{"formula": "amorphous InGaZnO4 (cooled at 270 K/ps)", "case": "O atom (bonded to 1 In, 1 Ga and 1 Zn; 3.59 Å from the defect) at interstitial H (charge -1; as H on metal; nearest metals In at 1.8 Å, Zn at 2.1 Å, In at 2.8 Å, Ga at 3.1 Å and Zn at 3.3 Å)", "xc": "r²SCAN", "remark": "such values missed their lab check; a learned potential made the glass; usually not the lowest form at this charge; includes a lasting rearrangement of the glass; the sign means little, as η is near 1", "NQCC C_Q for ¹⁷O [MHz]": -4.35, "quadrupolar asymmetry parameter η_Q": 0.96}